Computed values

Formula; Space group; Method; Result
Ba2GaNbO6; R-3m; r2SCAN meta-GGA; "gallium electric field gradient (Vzz) 1.26 ×10²¹ V/m²; asymmetry parameter η of the Ga EFG tensor 0.00; absolute value of eQV_zz/h at the gallium nucleus 5.20 MHz; highest-frequency Ga NQR line 2.60 MHz"
La₃Y₂In₃; No. 71; r2SCAN meta-GGA; "imaginary dielectric function ε2 (interband only) at 0.5 eV 33; imaginary dielectric function ε2 (interband only) at 0.75 eV 34; imaginary dielectric function ε2 (interband only) at 1 eV 34; imaginary dielectric function ε2 (interband only) at 1.25 eV 33; imaginary dielectric function ε2 (interband only) at 1.5 eV 29; imaginary dielectric function ε2 (interband only) at 2 eV 23"